First-principles data

Formula  Space group  Case  Method  Remark  Result
TeCl3  Cm  at 2 GPa  HSE06+D3  -  longest Cl–X distance (X = first-shell neighbor) 2.673 Å; volume change -16.25 %
Tl2PdCl3Br  Amm2  -  r²SCAN  -  longest Cl–X distance (X = first-shell neighbor) 2.333 Å
BrCl  Cmcm  -0.5% biaxial strain in the (100) plane  HSE06+D3  -  longest Cl–X distance (X = first-shell neighbor) 2.371 Å
SnCl3Br  Pmn21  at 3 GPa  HSE06+D3  -  longest Cl–X distance (X = first-shell neighbor) 2.285 Å; volume change -24.92 %
AsFCl₂  Cm  at p = 3 GPa  rVV10  -  longest Cl–X distance (X = first-shell neighbor) 2.266 Å; volume change -14.32 %
K2HOCl  P21/m  +1% uniaxial strain along [001]  r²SCAN  -  longest Cl–X distance (X = first-shell neighbor) 3.644 Å; mean strain normal to the load axis -0.260 %
CsRbHOCl  P1  +0.75% biaxial strain in the (001) plane  r²SCAN  -  longest Cl–X distance (X = first-shell neighbor) 2.916 Å; lattice strain perpendicular to the (001) planes -0.415 %
ordered Cs₀.₂₅K₀.₇₅Cl  Cmmm  ε_biax = +4.5% in the (010) plane  HSE  -  longest Cl–X distance (X = first-shell neighbor) 3.519 Å; lattice strain perpendicular to the (010) planes -1.463 %
InNa₃I₂Cl₄  P1̄  ε_biax = +2% in the (001) plane  HSE  doubtful: two programs disagree under PBEsol  longest Cl–X distance (X = first-shell neighbor) 3.123 Å
ClF  P2₁/c  at p = 3 GPa  HSE06+D3  -  longest Cl–X distance (X = first-shell neighbor) 1.626 Å; volume change -20.81 %
PbCl₄  C2/c  at p = 1.5 GPa  r2SCAN+D3(BJ)  -  longest Cl–X distance (X = first-shell neighbor) 2.395 Å; volume change -11.00 %
CH₃Cl  Cmc2₁  at p = 1.5 GPa  HSE06+D3  -  longest Cl–X distance (X = first-shell neighbor) 1.770 Å; volume change -12.43 %
HfRb₂Cl₂I₄  C2/m  -0.5% [100] uniaxial strain  HSE  -  longest Cl–X distance (X = first-shell neighbor) 2.426 Å
Cl  Cmce  at p = 2 GPa  HSE06+D3  -  longest Cl–X distance (X = first-shell neighbor) 1.970 Å; volume change -20.48 %
HgCs₂ClBr₃  Immm  ε_biax = +1% in the (100) plane  r²SCAN  -  longest Cl–X distance (X = first-shell neighbor) 2.741 Å; lattice strain perpendicular to the (100) planes -0.735 %
ordered BCl₀.₅Br₂.₅  Pm  at p = 4 GPa  HSE06+D3  -  longest Cl–X distance (X = first-shell neighbor) 1.721 Å; volume change -29.07 %